At the r²SCAN ΔSCF on r²SCAN+rVV10 geometries level, a surface Ni atom (bonded to 4 Si, and to I and Ti of the adsorbate; 0.2 Å above the adsorbate-free surface's top heavy atom) beside reacted TiI4 (split into I2Ti (on Ni and Si), I (on Si) and I (on Ni)) on clean NiSi(010) (Pnma setting, b the shortest axis) (adsorbed at an areal density of 0.89/nm²) (remark: its lab check passed, but had no case like this; the thin slab distorts; the surface is metastable, as it has a lower form; its calibration, in a metal, may not carry over; other products may be lower) shows a Ni 2p3/2 core-level binding energy (CLBE, Fermi-level reference, aligned to one measured peak) of 853.00 eV.

At the RPBE ΔSCF on r²SCAN+rVV10 geometries level, a surface Ni atom (bonded to H and 9 Ni, and to Si of the adsorbate; 0.1 Å above the adsorbate-free surface's top heavy atom; one of 3 alike) beside the adsorbed product of the step SiH4 → SiH3* + H* on pristine nickel (111) substrate (adsorbed at an areal density of 1.20/nm²) (remark: its lab check passed, but had no case like this; its calibration, in a metal, may not carry over; the product may have lower forms; about the mean of a spin-split line) shows a Ni 2p3/2 core-level binding energy (CLBE, Fermi-level reference, aligned to one measured peak) of 852.52 eV.